Computed values

1. AuAl2 [Fm-3m], dissolved Bi, rich limits set by the pure elements or spontaneous vacancies, ignoring other compounds: optB86b-vdW on r²SCAN geometries (remark: the same calculation in r2SCAN missed its lab check; this route is in doubt) activation energy for Al-vacancy-mediated diffusion at equilibrium under Au-rich conditions, referenced to the most stable site 1.37 eV, activation energy for Al-vacancy-mediated diffusion at equilibrium under Al-rich conditions, referenced to the most stable site 2.48 eV